LaCrGe3 (space group P63/mmc) by r2SCAN => √⟨u_c²⟩ of La at 298 K 0.090 Å, √⟨u_⊥c²⟩ of La at 298 K 0.081 Å, √⟨u_c²⟩ of Cr at 298 K 0.079 Å, √⟨u_⊥c²⟩ of Cr at 298 K 0.081 Å, √⟨u_c²⟩ of Ge at 298 K 0.094 Å, √⟨u_⊥c²⟩ of Ge at 298 K 0.076 Å
CuCr(PO4)2 (space group P21/m) by r2SCAN+U => rms displacement u_rms of Cu along [100] at T = 298 K 0.072 Å, u_rms(Cu) along b at 298 K 0.072 Å, √⟨u_c²⟩ of Cu at 298 K 0.068 Å, rms displacement u_rms of Cr along [100] at T = 298 K 0.063 Å, u_rms(Cr) along b at 298 K 0.063 Å, √⟨u_c²⟩ of Cr at 298 K 0.062 Å
InSbTe3 (space group R3m) by r2SCAN+rVV10 => √⟨u_c²⟩ of In at 298 K 0.164 Å, √⟨u_⊥c²⟩ of In at 298 K 0.130 Å, √⟨u_c²⟩ of Sb at 298 K 0.135 Å, √⟨u_⊥c²⟩ of Sb at 298 K 0.113 Å, √⟨u_c²⟩ of Te at 298 K 0.125 Å, √⟨u_⊥c²⟩ of Te at 298 K 0.116 Å
KFe(HPO3)2 (space group P63mc) by r2SCAN+U => √⟨u_c²⟩ of P at 298 K 0.094 Å, √⟨u_⊥c²⟩ of P at 298 K 0.078 Å, √⟨u_c²⟩ of O at 298 K 0.145 Å, √⟨u_⊥c²⟩ of O at 298 K 0.123 Å
BaSi6ON8 (space group Imm2) by r2SCAN => rms displacement u_rms of Ba along [100] at T = 298 K 0.108 Å, u_rms(Ba) along b at 298 K 0.106 Å, √⟨u_c²⟩ of Ba at 298 K 0.099 Å, rms displacement u_rms of Si along [100] at T = 298 K 0.053 Å, u_rms(Si) along b at 298 K 0.054 Å, √⟨u_c²⟩ of Si at 298 K 0.052 Å
Ba3MnSb2O6 (space group P-3m1) by r2SCAN+U => √⟨u_c²⟩ of O at 298 K 0.102 Å, √⟨u_⊥c²⟩ of O at 298 K 0.107 Å
Ba4LaRu3O12 (space group C2/m) by r2SCAN => rms displacement u_rms of Ba along [100] at T = 298 K 0.100 Å, u_rms(Ba) along b at 298 K 0.102 Å, √⟨u_c²⟩ of Ba at 298 K 0.117 Å, rms displacement u_rms of La along [100] at T = 298 K 0.075 Å, u_rms(La) along b at 298 K 0.075 Å, √⟨u_c²⟩ of La at 298 K 0.069 Å
BaMg2Bi2 (space group P-3m1) by r2SCAN+rVV10 => √⟨u_c²⟩ of Ba at 298 K 0.111 Å, √⟨u_⊥c²⟩ of Ba at 298 K 0.110 Å, √⟨u_c²⟩ of Mg at 298 K 0.115 Å, √⟨u_⊥c²⟩ of Mg at 298 K 0.120 Å, √⟨u_c²⟩ of Bi at 298 K 0.102 Å, √⟨u_⊥c²⟩ of Bi at 298 K 0.103 Å
SrMnRhO6 (space group P312) by r2SCAN => √⟨u_c²⟩ of O at 298 K 0.100 Å, √⟨u_⊥c²⟩ of O at 298 K 0.088 Å
CrAsS3 (space group Pnma) by r2SCAN+rVV10 => rms displacement u_rms of S along [100] at T = 298 K 0.116 Å, u_rms(S) along b at 298 K 0.083 Å, √⟨u_c²⟩ of S at 298 K 0.105 Å
AgMg2GaS4 (space group I-42m) by r2SCAN => √⟨u_c²⟩ of Ag at 298 K 0.174 Å, √⟨u_⊥c²⟩ of Ag at 298 K 0.148 Å, √⟨u_c²⟩ of Mg at 298 K 0.118 Å, √⟨u_⊥c²⟩ of Mg at 298 K 0.113 Å, √⟨u_c²⟩ of Ga at 298 K 0.099 Å, √⟨u_⊥c²⟩ of Ga at 298 K 0.101 Å
BaFe2(P2O7)F2 (space group Pmmn) by r2SCAN+U => rms displacement u_rms of Ba along [100] at T = 298 K 0.079 Å, u_rms(Ba) along b at 298 K 0.098 Å, √⟨u_c²⟩ of Ba at 298 K 0.109 Å, rms displacement u_rms of Fe along [100] at T = 298 K 0.082 Å, u_rms(Fe) along b at 298 K 0.091 Å, √⟨u_c²⟩ of Fe at 298 K 0.086 Å
Sr2Zn2O2TeS (space group P3m1) by r2SCAN => √⟨u_c²⟩ of Sr at 298 K 0.111 Å, √⟨u_⊥c²⟩ of Sr at 298 K 0.091 Å, √⟨u_c²⟩ of Zn at 298 K 0.097 Å, √⟨u_⊥c²⟩ of Zn at 298 K 0.114 Å, √⟨u_c²⟩ of O at 298 K 0.097 Å, √⟨u_⊥c²⟩ of O at 298 K 0.101 Å
RbSF5 (space group Pnma) by r2SCAN => rms displacement u_rms of F along [100] at T = 298 K 0.233 Å, u_rms(F) along b at 298 K 0.217 Å, √⟨u_c²⟩ of F at 298 K 0.200 Å
CaBiF6 (space group R-3) by r2SCAN => √⟨u_c²⟩ of Ca at 298 K 0.115 Å, √⟨u_⊥c²⟩ of Ca at 298 K 0.126 Å, √⟨u_c²⟩ of Bi at 298 K 0.107 Å, √⟨u_⊥c²⟩ of Bi at 298 K 0.120 Å, √⟨u_c²⟩ of F at 298 K 0.185 Å, √⟨u_⊥c²⟩ of F at 298 K 0.172 Å
LaAl(BO3)2 (space group R-3) by r2SCAN => √⟨u_c²⟩ of La at 298 K 0.076 Å, √⟨u_⊥c²⟩ of La at 298 K 0.097 Å, √⟨u_c²⟩ of Al at 298 K 0.076 Å, √⟨u_⊥c²⟩ of Al at 298 K 0.066 Å, √⟨u_c²⟩ of B at 298 K 0.081 Å, √⟨u_⊥c²⟩ of B at 298 K 0.071 Å
KCrSe2 (space group R-3m) by r2SCAN => √⟨u_c²⟩ of K at 298 K 0.119 Å, √⟨u_⊥c²⟩ of K at 298 K 0.127 Å, √⟨u_c²⟩ of Cr at 298 K 0.090 Å, √⟨u_⊥c²⟩ of Cr at 298 K 0.079 Å, √⟨u_c²⟩ of Se at 298 K 0.090 Å, √⟨u_⊥c²⟩ of Se at 298 K 0.087 Å
SrLaNiO4 (space group Cmcm) by r2SCAN+U => rms displacement u_rms of Sr along [100] at T = 298 K 0.074 Å, u_rms(Sr) along b at 298 K 0.064 Å, √⟨u_c²⟩ of Sr at 298 K 0.075 Å, rms displacement u_rms of La along [100] at T = 298 K 0.076 Å, u_rms(La) along b at 298 K 0.060 Å, √⟨u_c²⟩ of La at 298 K 0.073 Å
CaCo3V4O12 (space group P1) by r2SCAN+U => rms displacement u_rms of Ca along [100] at T = 298 K 0.085 Å, u_rms(Ca) along b at 298 K 0.087 Å, √⟨u_c²⟩ of Ca at 298 K 0.088 Å, rms displacement u_rms of Co along [100] at T = 298 K 0.111 Å, u_rms(Co) along b at 298 K 0.113 Å, √⟨u_c²⟩ of Co at 298 K 0.112 Å
olivine LiMgAsO4 by r2SCAN => rms displacement u_rms of As along [100] at T = 298 K 0.066 Å, u_rms(As) along b at 298 K 0.069 Å, √⟨u_c²⟩ of As at 298 K 0.061 Å, rms displacement u_rms of O along [100] at T = 298 K 0.088 Å, u_rms(O) along b at 298 K 0.089 Å, √⟨u_c²⟩ of O at 298 K 0.079 Å
ZnRhF6 (space group P-31c) by r2SCAN => √⟨u_c²⟩ of Zn at 298 K 0.097 Å, √⟨u_⊥c²⟩ of Zn at 298 K 0.105 Å, √⟨u_c²⟩ of Rh at 298 K 0.080 Å, √⟨u_⊥c²⟩ of Rh at 298 K 0.087 Å, √⟨u_c²⟩ of F at 298 K 0.120 Å, √⟨u_⊥c²⟩ of F at 298 K 0.117 Å
AgTiTeO6 (space group C2/c) by r2SCAN => rms displacement u_rms of Te along [100] at T = 298 K 0.065 Å, u_rms(Te) along b at 298 K 0.070 Å, √⟨u_c²⟩ of Te at 298 K 0.078 Å, rms displacement u_rms of O along [100] at T = 298 K 0.086 Å, u_rms(O) along b at 298 K 0.089 Å, √⟨u_c²⟩ of O at 298 K 0.093 Å
Ca2MgN2 (space group P21/c) by r2SCAN => rms displacement u_rms of N along [100] at T = 298 K 0.090 Å, u_rms(N) along b at 298 K 0.081 Å, √⟨u_c²⟩ of N at 298 K 0.084 Å
Co(VO)2(PO4)2 (space group P21/c) by r2SCAN+U => rms displacement u_rms of Co along [100] at T = 298 K 0.075 Å, u_rms(Co) along b at 298 K 0.070 Å, √⟨u_c²⟩ of Co at 298 K 0.082 Å, rms displacement u_rms of V along [100] at T = 298 K 0.061 Å, u_rms(V) along b at 298 K 0.065 Å, √⟨u_c²⟩ of V at 298 K 0.068 Å
Bi10Mo3O24 (space group C2) by r2SCAN => rms displacement u_rms of Bi along [100] at T = 298 K 0.094 Å, u_rms(Bi) along b at 298 K 0.092 Å, √⟨u_c²⟩ of Bi at 298 K 0.097 Å, rms displacement u_rms of Mo along [100] at T = 298 K 0.111 Å, u_rms(Mo) along b at 298 K 0.106 Å, √⟨u_c²⟩ of Mo at 298 K 0.090 Å
NaLa2OsO6 (space group P21/c) by r2SCAN => rms displacement u_rms of Os along [100] at T = 298 K 0.060 Å, u_rms(Os) along b at 298 K 0.060 Å, √⟨u_c²⟩ of Os at 298 K 0.060 Å, rms displacement u_rms of O along [100] at T = 298 K 0.090 Å, u_rms(O) along b at 298 K 0.089 Å, √⟨u_c²⟩ of O at 298 K 0.092 Å
ScZr2 (space group Cmcm) by r2SCAN => rms displacement u_rms of Sc along [100] at T = 298 K 0.090 Å, u_rms(Sc) along b at 298 K 0.085 Å, √⟨u_c²⟩ of Sc at 298 K 0.091 Å, rms displacement u_rms of Zr along [100] at T = 298 K 0.082 Å, u_rms(Zr) along b at 298 K 0.082 Å, √⟨u_c²⟩ of Zr at 298 K 0.080 Å
LiRuF6 (space group R-3) by r2SCAN => √⟨u_c²⟩ of Li at 298 K 0.138 Å, √⟨u_⊥c²⟩ of Li at 298 K 0.146 Å, √⟨u_c²⟩ of Ru at 298 K 0.098 Å, √⟨u_⊥c²⟩ of Ru at 298 K 0.108 Å, √⟨u_c²⟩ of F at 298 K 0.135 Å, √⟨u_⊥c²⟩ of F at 298 K 0.140 Å
Ba2MnNbO6 (space group I4/mmm) by r2SCAN+U => √⟨u_c²⟩ of Ba at 298 K 0.079 Å, √⟨u_⊥c²⟩ of Ba at 298 K 0.072 Å, √⟨u_c²⟩ of Mn at 298 K 0.084 Å, √⟨u_⊥c²⟩ of Mn at 298 K 0.053 Å, √⟨u_c²⟩ of Nb at 298 K 0.056 Å, √⟨u_⊥c²⟩ of Nb at 298 K 0.056 Å
tetragonal BiOI (space group P4/nmm) by r2SCAN+rVV10 => √⟨u_c²⟩ of Bi at 298 K 0.108 Å, √⟨u_⊥c²⟩ of Bi at 298 K 0.099 Å, √⟨u_c²⟩ of O at 298 K 0.109 Å, √⟨u_⊥c²⟩ of O at 298 K 0.089 Å, √⟨u_c²⟩ of I at 298 K 0.114 Å, √⟨u_⊥c²⟩ of I at 298 K 0.111 Å
LaBN2 (space group P-1) by r2SCAN => rms displacement u_rms of N along [100] at T = 298 K 0.081 Å, u_rms(N) along b at 298 K 0.098 Å, √⟨u_c²⟩ of N at 298 K 0.071 Å
CuCoCrO4 (space group P4122) by r2SCAN+U => √⟨u_c²⟩ of O at 298 K 0.068 Å, √⟨u_⊥c²⟩ of O at 298 K 0.064 Å